Computed values

1. W$_{2}$MoSi$_{6}$ in C2/m, #12: GGA-PBE (remark: doubtful: it includes the strain energy of another functional's geometry) enthalpy of formation -0.39 eV per atom
2. Hf$_{2}$CoNi$_{3}$Si$_{4}$ in Cm, #8: PET-OMat-S (machine-learned potential) enthalpy of formation -0.74 eV per atom